Calculated properties

r²SCAN+rVV10 predicts that the reaction Sn-O + NH3 → Sn-NH2 + H-O of one molecule with one Sn-O bond in amorphous ZnSnO3 (at one 2.04 Å bond picked as typical, with the attacked Sn bonded to 6 O, and the leaving O to 2 Sn and 1 Zn at angles of 127° and 128° to the bond, with the molecule beside it, before it reacts) (remark: a learned potential made the glass; other bonds change too) has a q_Bader(attacked Sn) of 2.51 e, a QTAIM charge of the leaving O atom of -1.28 e, a net Bader charge on the reacting molecule's N of -1.28 e and a q_Bader(transferred H) of 0.43 e.